DFT results

Compound & Space group & System & Method & Mean outward relaxation of the nearest neighbours around the defect [Å] & Largest displacement magnitude among host-lattice atoms [Å] \\
\hline
In$_{5}$Ga$_{3}$Se$_{4}$S$_{4}$ & P3m1 & neutral vacancy on the Ga sublattice (site 2 of 3), periodic cell with 48 atoms & rVV10 & -0.150 & 0.469 \\
La$_{2}$YRh$_{4}$Sb$_{3}$ & P$\bar{4}$m2 & neutral Rh-on-Sb antisite (5-fold site), periodic cell with 30 atoms & r²SCAN & -0.070 & 0.223 \\
CuGa$_{2}$Te$_{4}$ & I$\bar{4}$2m & neutral vacancy on the Cu sublattice, periodic cell with 35 atoms & r²SCAN & -0.443 & 0.727 \\
Ba$_{3}$Sc$_{2}$O$_{7}$ & I4/mmm & neutral vacancy on the Ba sublattice (12-fold site), periodic cell with 24 atoms & r²SCAN & 0.072 & 0.111 \\
Ti$_{2}$Ru$_{2}$NiAl & P3m1 & neutral vacancy on the Ru sublattice (next to 2 Al, 3 Ni, 3 Ru and 6 Ti), periodic cell with 36 atoms & r²SCAN & -0.020 & 0.068 \\
Mg$_{6}$Ga$_{5}$N & R$\bar{3}$c & neutral vacancy on the Ga sublattice (10-fold site), periodic cell with 24 atoms & r²SCAN & -0.082 & 0.258 \\
MgNi2Al & Fm-3m & neutral Ni-on-Al antisite, 32-atom cell & r²SCAN & -0.005 & 0.038 \\
Cs2AsBr5 & I4mm & neutral Cs vacancy, 32-atom cell & r²SCAN & 0.043 & 0.120 \\
Ba$_{3}$SiO & Imma & neutral vacancy on the O sublattice, periodic cell with 30 atoms & r²SCAN & 0.124 & 0.162 \\
CaLaCuTe$_{3}$ & Cmcm & neutral vacancy on the Ca sublattice, periodic cell with 36 atoms & r²SCAN & 0.026 & 0.088 \\
La2ScZn & P4mm & neutral Zn vacancy, 32-atom cell & r²SCAN & -0.068 & 0.206 \\
Zn$_{5}$S$_{3}$Te$_{2}$ & Cm & neutral Te-on-S antisite (site 1 of 3), periodic cell with 30 atoms & HSE06 & 0.206 & 0.209 \\